Relaxed structures from a DFT study of Be on Al's site at the Sb core of the 30° Shockley partial in AlSb (F-43m)

They can include metastable forms and reference structures, such as a clean host or a free molecule. Learned potentials proposed many of the starting structures, and made any amorphous part.

The defect in the dipole's cell (Al287BeSb288, charge -1), relaxed in r2SCAN:
576
Lattice="23.3494 -21.4254 1.0394 22.1577 21.4254 -0.9375 0 0 17.4789" pbc="T T T"
Sb 13.611 10.243 -0.398
Al 16.152 11.126 -0.26
Al 31.294 11.145 -0.328
Sb 18.726 6.678 -0.21
Sb 26.308 6.667 -0.177
Al 21.253 7.559 -0.174
Al 28.823 7.555 -0.236
Sb 21.229 10.235 -0.189
Sb 28.791 10.227 -0.24
Al 23.753 11.121 -0.184
Sb 16.183 13.809 -0.232
Al 18.722 14.696 -0.155
Al 26.276 14.69 -0.178
Sb 23.867 3.103 -0.089
Al 18.785 4.004 -0.137
Al 26.38 3.994 -0.116
Sb 23.757 13.797 -0.145
Sb 18.793 17.373 -0.062
Sb 26.306 17.364 -0.096
Al 23.991 0.431 0.042
Al 21.333 18.281 -0.036
Al 16.505 0.438 0.059
Al 14.131 -3.097 0.308
Al 29.268 -3.12 0.255
Sb 14.035 -0.42 0.283
Sb 31.912 -7.564 0.423
Sb 34.464 -3.91 0.418
Al 11.687 -6.849 0.503
Al 34.444 -6.615 0.526
Sb 11.719 -4.224 0.517
Sb 9.139 -7.627 0.643
Al 6.653 -3.147 0.772
Al 37.026 -3.066 0.912
Sb 6.726 -0.46 0.943
Al 4.276 0.479 1.049
Sb 44.904 -0.463 1.166
Al 42.404 0.447 1.233
Sb 4.618 3.139 1.32
Sb 37.195 -0.406 1.368
Al 7.193 3.998 1.398
Sb 7.245 6.682 1.498
Al 37.579 4.08 1.617
Sb 37.619 6.742 1.656
Al 9.8 7.538 1.702
Sb 12.446 2.896 1.842
Sb 35.071 3.258 1.811
Al 32.585 7.62 1.806
Sb 32.567 10.28 1.831
Al 12.344 11.168 1.762
Al 14.909 3.963 1.95
Sb 14.9 6.654 1.867
Sb 30.093 6.678 1.94
Sb 17.425 10.235 1.937
Sb 10.58 -0.601 2.017
Al 30.156 4.001 2.006
Sb 22.524 6.669 2.018
Al 17.431 7.552 1.96
Al 25.044 7.556 2.008
Sb 25.014 10.23 1.997
Al 19.958 11.123 1.994
Al 27.532 11.119 1.953
Sb 19.978 13.802 2.033
Sb 27.529 13.791 1.987
Sb 32.74 -0.454 2.121
Sb 20.07 3.112 2.069
Sb 27.65 3.105 2.072
Al 22.59 3.995 2.083
Al 22.506 14.695 2.05
Sb 22.563 17.372 2.142
Al 25.089 18.28 2.116
Sb 25.297 -0.461 2.221
Be 12.785 0.434 2.228
Al 20.219 0.442 2.246
Al 27.808 0.432 2.183
Sb 17.715 -0.445 2.292
Sb 20.403 -18.298 2.396
Al 22.924 -17.393 2.359
Sb 22.993 -14.716 2.442
Al 22.987 -6.688 2.45
Sb 22.924 -4.016 2.376
Al 17.861 -3.115 2.403
Al 25.445 -3.131 2.382
Al 17.971 -13.802 2.506
Al 25.523 -13.827 2.453
Sb 17.974 -11.132 2.533
Sb 25.547 -11.149 2.483
Al 28.081 -10.264 2.532
Al 20.492 -10.246 2.484
Sb 20.467 -7.574 2.466
Sb 28.072 -7.585 2.502
Al 15.416 -6.689 2.549
Sb 15.361 -4.02 2.496
Sb 30.563 -4.013 2.482
Al 33.09 -3.078 2.534
Al 30.605 -6.691 2.583
Al 10.413 -3.214 2.612
Al 35.055 0.718 2.62
Sb 33.167 -11.186 2.691
Al 12.935 -10.283 2.675
Sb 12.92 -7.623 2.71
Sb 35.716 -7.558 2.742
Al 7.882 -6.74 2.841
Sb 7.907 -4.077 2.902
Al 38.266 -6.703 2.981
Al 8.248 0.432 2.987
Sb 38.325 -4.023 3.072
Al 40.889 -3.144 3.171
Sb 3.088 -0.463 3.236
Al 0.596 0.456 3.301
Sb 41.153 -0.474 3.399
Al 38.655 0.4 3.504
Sb 8.516 3.072 3.564
Sb 38.803 3.102 3.752
Al 11.111 3.88 3.902
Sb 11.081 6.594 3.91
Al 36.366 7.612 3.862
Al 33.867 4.179 4.007
Sb 33.827 6.818 3.997
Al 13.607 7.545 4.024
Sb 13.612 10.243 3.971
Al 31.308 11.143 4.036
Al 28.83 7.567 4.129
Sb 28.797 10.239 4.127
Al 16.15 11.132 4.109
Sb 16.174 13.818 4.141
Sb 16.243 3.102 4.167
Sb 31.424 3.106 4.178
Al 18.772 3.991 4.233
Sb 18.718 6.668 4.159
Sb 26.317 6.67 4.19
Al 21.247 7.555 4.195
Sb 21.229 10.232 4.179
Al 23.755 11.124 4.185
Sb 23.769 13.802 4.222
Al 18.714 14.697 4.22
Al 26.291 14.698 4.188
Al 31.517 0.409 4.331
Sb 23.871 3.106 4.276
Al 26.382 3.995 4.25
Sb 18.774 17.374 4.32
Sb 26.349 17.377 4.269
Al 21.311 18.28 4.339
Sb 21.528 -0.455 4.417
Sb 29.017 -0.463 4.413
Sb 13.779 -0.424 4.4
Al 16.328 0.43 4.425
Al 24.031 0.435 4.398
Sb 24.169 -18.291 4.538
Al 19.147 -17.399 4.598
Al 26.709 -17.391 4.551
Sb 26.784 -14.713 4.641
Al 21.732 -13.823 4.635
Sb 24.256 -7.582 4.644
Sb 19.142 -4.016 4.583
Sb 26.727 -4.025 4.59
Al 21.651 -3.125 4.552
Al 29.253 -3.125 4.632
Sb 19.213 -14.719 4.674
Al 29.327 -13.831 4.709
Sb 21.749 -11.145 4.666
Sb 29.361 -11.146 4.73
Al 24.274 -10.257 4.664
Al 16.717 -10.248 4.73
Sb 16.693 -7.58 4.716
Al 19.204 -6.686 4.652
Al 26.786 -6.7 4.673
Al 14.085 -3.068 4.655
Sb 14.213 -11.158 4.827
Sb 31.917 -7.561 4.793
Sb 34.483 -3.908 4.783
Al 31.903 -10.258 4.85
Al 11.626 -6.68 4.874
Al 34.451 -6.615 4.892
Sb 11.593 -3.99 4.88
Sb 9.132 -7.616 5.01
Al 6.719 -3.149 5.13
Sb 6.996 -0.468 5.224
Al 35.114 0.717 5.236
Al 37.067 -3.1 5.261
Al 4.465 0.45 5.369
Sb 44.824 -0.463 5.561
Al 42.326 0.449 5.64
Sb 37.431 -0.473 5.717
Sb 4.647 3.124 5.678
Al 7.209 3.994 5.737
Sb 7.254 6.679 5.853
Al 37.605 4.082 5.957
Sb 37.628 6.744 6.026
Sb 35.115 3.234 6.135
Al 9.805 7.533 6.056
Al 12.345 11.169 6.13
Sb 12.397 3.038 6.212
Sb 14.896 6.658 6.24
Al 32.578 7.631 6.208
Sb 32.565 10.288 6.214
Al 14.939 3.969 6.322
Al 30.145 4.007 6.343
Sb 30.086 6.683 6.309
Al 17.433 7.552 6.328
Sb 17.426 10.234 6.303
Al 27.529 11.109 6.323
Sb 20.074 3.111 6.433
Sb 27.642 3.106 6.441
Sb 22.525 6.668 6.385
Al 25.045 7.552 6.374
Sb 25.011 10.225 6.366
Al 19.96 11.121 6.361
Sb 19.983 13.799 6.397
Sb 27.517 13.779 6.363
Al 22.511 14.696 6.414
Sb 32.958 -0.393 6.474
Al 22.594 3.994 6.45
Sb 22.572 17.373 6.5
Al 25.097 18.286 6.469
Sb 17.73 -0.453 6.571
Sb 25.266 -0.464 6.612
Al 20.234 0.441 6.569
Al 27.766 0.432 6.584
Al 22.911 -17.391 6.732
Al 12.691 0.402 6.728
Sb 20.386 -18.296 6.771
Sb 22.988 -14.714 6.813
Al 25.517 -13.818 6.824
Sb 20.465 -7.574 6.842
Al 22.985 -6.69 6.824
Sb 15.363 -4.019 6.817
Sb 22.92 -4.018 6.752
Sb 30.588 -3.991 6.847
Al 17.866 -3.121 6.754
Al 25.44 -3.134 6.756
Al 17.978 -13.8 6.874
Sb 17.976 -11.13 6.907
Sb 25.548 -11.141 6.853
Al 28.083 -10.256 6.904
Al 20.493 -10.246 6.857
Sb 28.081 -7.575 6.872
Al 15.42 -6.692 6.897
Al 33.121 -3.043 6.891
Al 12.934 -10.286 7.01
Sb 12.923 -7.627 7
Al 30.618 -6.675 6.951
Sb 33.17 -11.19 7.057
Sb 35.712 -7.556 7.115
Al 7.87 -6.764 7.218
Al 10.38 -3.276 7.183
Sb 7.868 -4.105 7.308
Al 38.259 -6.698 7.363
Sb 38.307 -4.016 7.47
Sb 3.134 -0.454 7.524
Al 8.014 0.476 7.549
Al 40.867 -3.134 7.554
Al 0.635 0.456 7.615
Sb 10.388 -0.659 7.792
Sb 41.059 -0.457 7.822
Al 38.553 0.474 7.965
Sb 8.468 3.108 7.954
Sb 38.786 3.149 8.137
Al 36.362 7.619 8.228
Al 11.066 3.914 8.321
Al 33.866 4.057 8.349
Sb 11.067 6.618 8.289
Sb 13.612 10.246 8.34
Sb 33.852 6.729 8.355
Al 13.605 7.549 8.397
Al 31.293 11.141 8.41
Sb 16.272 3.109 8.541
Sb 31.389 3.133 8.536
Sb 18.727 6.68 8.528
Al 28.822 7.553 8.503
Sb 28.789 10.225 8.499
Al 16.154 11.128 8.477
Sb 16.183 13.811 8.507
Al 31.603 0.47 8.618
Sb 23.866 3.103 8.648
Al 18.793 4.006 8.6
Al 26.38 3.993 8.623
Sb 26.307 6.666 8.562
Al 21.256 7.56 8.564
Sb 21.229 10.235 8.55
Al 23.754 11.121 8.555
Sb 23.756 13.797 8.594
Al 18.723 14.697 8.584
Al 26.275 14.688 8.56
Sb 26.302 17.363 8.643
Sb 29.095 -0.453 8.748
Sb 18.793 17.374 8.677
Al 21.333 18.282 8.703
Sb 21.475 -0.453 8.793
Al 16.566 0.45 8.779
Al 23.988 0.43 8.778
Sb 24.179 -18.291 8.897
Al 26.719 -17.393 8.906
Al 21.638 -3.124 8.922
Sb 14.108 -0.485 8.852
Al 19.146 -17.392 8.977
Sb 19.212 -14.713 9.048
Sb 26.788 -14.715 9.001
Al 21.732 -13.821 9.007
Sb 21.753 -11.144 9.037
Al 24.278 -10.255 9.036
Sb 24.263 -7.579 9.014
Al 19.19 -6.685 9.023
Al 26.792 -6.693 9.041
Sb 19.125 -4.012 8.953
Sb 26.738 -4.017 8.958
Al 14.144 -3.163 9.03
Al 29.268 -3.12 8.995
Al 29.333 -13.841 9.072
Sb 29.362 -11.154 9.097
Al 16.705 -10.246 9.098
Sb 16.673 -7.573 9.086
Sb 14.189 -11.136 9.197
Al 31.903 -10.263 9.217
Sb 31.912 -7.565 9.163
Al 11.687 -6.863 9.236
Sb 11.713 -4.235 9.242
Sb 34.464 -3.91 9.158
Al 34.444 -6.616 9.265
Sb 9.137 -7.63 9.38
Al 6.649 -3.151 9.508
Al 37.026 -3.066 9.651
Sb 6.704 -0.459 9.667
Al 4.256 0.482 9.782
Sb 44.904 -0.462 9.905
Al 42.404 0.447 9.972
Sb 37.195 -0.405 10.108
Sb 4.614 3.14 10.06
Al 7.187 4.005 10.134
Sb 7.242 6.686 10.236
Al 37.579 4.081 10.357
Sb 37.619 6.743 10.396
Al 9.795 7.54 10.443
Al 32.585 7.62 10.545
Al 12.345 11.168 10.502
Sb 12.44 3.07 10.57
Sb 35.071 3.258 10.551
Sb 14.91 6.678 10.608
Sb 32.567 10.28 10.571
Sb 10.442 -0.669 10.723
Al 14.968 3.998 10.692
Al 30.156 4.001 10.745
Sb 30.092 6.677 10.679
Al 17.445 7.564 10.7
Al 25.044 7.554 10.748
Sb 17.429 10.243 10.676
Sb 25.012 10.228 10.736
Al 19.962 11.127 10.733
Al 27.531 11.114 10.692
Sb 27.523 13.785 10.727
Sb 20.072 3.112 10.809
Sb 27.65 3.105 10.811
Al 22.593 3.995 10.822
Sb 22.524 6.669 10.758
Sb 19.979 13.805 10.772
Al 22.507 14.697 10.79
Sb 32.74 -0.454 10.861
Al 27.805 0.432 10.922
Sb 22.562 17.373 10.882
Al 25.088 18.281 10.856
Sb 25.292 -0.461 10.96
Sb 17.724 -0.45 11.029
Al 12.829 0.442 10.989
Al 20.229 0.442 10.983
Sb 20.403 -18.298 11.135
Al 22.924 -17.392 11.098
Sb 22.923 -4.015 11.115
Al 17.872 -3.122 11.142
Al 25.445 -3.131 11.122
Sb 22.994 -14.716 11.181
Al 17.971 -13.8 11.246
Al 25.523 -13.827 11.192
Sb 25.547 -11.149 11.223
Al 20.491 -10.246 11.224
Sb 20.466 -7.574 11.205
Sb 28.072 -7.586 11.242
Al 22.986 -6.688 11.189
Sb 15.371 -4.027 11.236
Sb 30.564 -4.014 11.222
Sb 17.973 -11.129 11.273
Al 28.081 -10.265 11.272
Al 15.418 -6.699 11.288
Al 30.606 -6.693 11.323
Al 33.09 -3.078 11.274
Sb 33.167 -11.185 11.431
Al 12.935 -10.284 11.415
Sb 12.919 -7.623 11.449
Al 10.406 -3.281 11.356
Al 35.055 0.718 11.359
Sb 35.716 -7.558 11.482
Al 7.876 -6.754 11.58
Sb 7.89 -4.091 11.643
Al 38.266 -6.703 11.721
Al 8.171 0.453 11.739
Sb 38.326 -4.023 11.811
Al 40.889 -3.144 11.91
Sb 3.086 -0.462 11.977
Al 0.594 0.456 12.041
Sb 41.154 -0.474 12.139
Al 38.656 0.4 12.244
Sb 8.508 3.079 12.305
Sb 38.803 3.102 12.491
Al 36.365 7.614 12.602
Al 11.09 3.899 12.699
Al 33.867 4.179 12.746
Sb 11.076 6.607 12.659
Sb 33.827 6.818 12.737
Sb 13.612 10.245 12.713
Al 13.61 7.547 12.772
Al 31.309 11.141 12.777
Sb 16.251 3.11 12.921
Sb 31.424 3.106 12.917
Sb 18.721 6.673 12.901
Sb 26.317 6.669 12.93
Al 21.251 7.557 12.936
Al 28.83 7.566 12.869
Sb 21.23 10.234 12.919
Sb 28.797 10.238 12.867
Al 16.151 11.133 12.85
Al 23.755 11.124 12.926
Sb 16.174 13.819 12.881
Al 26.29 14.696 12.929
Sb 23.871 3.106 13.016
Al 18.785 3.996 12.976
Al 26.382 3.995 12.99
Sb 23.768 13.802 12.962
Al 18.714 14.698 12.96
Sb 26.346 17.376 13.009
Al 24.029 0.435 13.139
Al 31.517 0.409 13.07
Sb 18.774 17.375 13.06
Al 21.311 18.28 13.08
Sb 21.523 -0.454 13.162
Sb 29.016 -0.463 13.152
Al 16.401 0.444 13.186
Sb 24.169 -18.291 13.278
Al 19.147 -17.398 13.337
Al 26.709 -17.39 13.294
Sb 19.144 -4.017 13.326
Sb 26.727 -4.025 13.33
Al 21.653 -3.125 13.293
Sb 13.874 -0.464 13.315
Sb 19.213 -14.718 13.413
Sb 26.784 -14.713 13.381
Al 21.732 -13.823 13.374
Sb 21.749 -11.145 13.406
Al 24.274 -10.257 13.404
Sb 24.256 -7.581 13.383
Al 19.204 -6.688 13.393
Al 26.785 -6.7 13.412
Al 14.099 -3.131 13.415
Al 29.253 -3.126 13.371
Al 29.327 -13.831 13.452
Sb 29.361 -11.146 13.471
Al 16.717 -10.245 13.471
Sb 16.691 -7.576 13.463
Sb 31.917 -7.563 13.533
Sb 34.483 -3.909 13.522
Sb 14.212 -11.156 13.568
Al 31.904 -10.26 13.593
Al 11.627 -6.686 13.617
Al 34.451 -6.616 13.632
Sb 11.59 -3.992 13.633
Sb 9.132 -7.617 13.75
Al 6.716 -3.155 13.877
Al 37.067 -3.1 14
Sb 6.985 -0.474 13.984
Al 35.114 0.717 13.975
Al 4.457 0.451 14.116
Sb 44.826 -0.462 14.303
Al 42.328 0.449 14.38
Sb 4.647 3.124 14.42
Sb 37.431 -0.473 14.456
Al 7.21 3.992 14.495
Sb 7.254 6.678 14.595
Al 37.605 4.083 14.696
Sb 37.628 6.744 14.765
Al 9.805 7.531 14.816
Sb 35.115 3.235 14.874
Al 32.578 7.631 14.949
Al 12.344 11.169 14.873
Sb 12.398 3.037 14.975
Sb 14.896 6.658 14.985
Sb 30.087 6.683 15.049
Sb 17.426 10.234 15.043
Sb 32.565 10.289 14.955
Al 14.939 3.97 15.08
Al 30.145 4.007 15.083
Sb 22.525 6.668 15.126
Al 17.433 7.553 15.071
Al 25.046 7.552 15.114
Sb 25.012 10.226 15.106
Al 19.96 11.121 15.102
Al 27.53 11.11 15.064
Sb 19.983 13.799 15.137
Sb 27.518 13.78 15.103
Sb 32.958 -0.393 15.213
Sb 20.076 3.112 15.178
Sb 27.642 3.106 15.181
Al 22.596 3.994 15.191
Al 22.511 14.696 15.155
Sb 22.572 17.373 15.24
Al 25.098 18.286 15.211
Sb 17.736 -0.453 15.349
Al 20.237 0.442 15.323
Al 27.765 0.432 15.323
Sb 25.265 -0.464 15.353
Sb 20.386 -18.296 15.51
Al 22.911 -17.391 15.473
Sb 22.92 -4.017 15.493
Al 17.868 -3.123 15.498
Al 25.44 -3.134 15.496
Sb 22.988 -14.714 15.553
Al 17.978 -13.799 15.613
Al 25.517 -13.819 15.565
Sb 17.976 -11.129 15.647
Sb 25.548 -11.141 15.593
Al 28.083 -10.256 15.644
Al 20.493 -10.246 15.597
Sb 20.465 -7.574 15.582
Sb 28.081 -7.575 15.611
Al 15.42 -6.689 15.649
Al 22.985 -6.69 15.563
Sb 15.365 -4.016 15.594
Sb 30.588 -3.991 15.586
Al 33.121 -3.043 15.63
Al 12.69 0.419 15.593
Sb 12.922 -7.623 15.747
Al 30.618 -6.675 15.69
Sb 33.17 -11.192 15.801
Al 12.934 -10.283 15.751
Sb 35.711 -7.557 15.855
Al 10.382 -3.264 15.944
Al 7.871 -6.762 15.961
Al 38.259 -6.699 16.103
Sb 7.872 -4.105 16.051
Sb 38.307 -4.016 16.209
Al 40.867 -3.135 16.294
Sb 3.138 -0.455 16.274
Al 8.022 0.48 16.303
Al 0.638 0.456 16.358
Sb 10.384 -0.657 16.569
Sb 41.059 -0.457 16.561
Al 38.553 0.474 16.704
Sb 8.485 3.109 16.699
Sb 38.786 3.149 16.876
Sb 11.071 6.595 17.038
Al 36.362 7.62 16.968
Al 11.099 3.882 17.132
Al 33.866 4.057 17.089
Sb 33.852 6.729 17.095
Al 13.6 7.545 17.144
Sb 16.268 3.105 17.292
Sb 31.39 3.133 17.275
Al 31.604 0.47 17.357
Sb 21.48 -0.453 17.541
Sb 29.095 -0.453 17.487
Sb 24.179 -18.292 17.637
Al 26.719 -17.394 17.649
Al 19.146 -17.393 17.716
Sb 26.789 -14.716 17.741
Al 21.732 -13.821 17.747
Sb 19.124 -4.011 17.698
Sb 26.739 -4.017 17.697
Al 21.637 -3.124 17.664
Sb 19.212 -14.714 17.786
Al 29.334 -13.843 17.816
Sb 29.362 -11.155 17.838
Sb 21.753 -11.144 17.776
Al 24.278 -10.255 17.776
Al 16.705 -10.247 17.84
Sb 16.675 -7.575 17.832
Sb 24.263 -7.579 17.753
Al 19.19 -6.683 17.764
Al 26.792 -6.693 17.78
Sb 14.189 -11.136 17.937
Al 31.902 -10.262 17.959
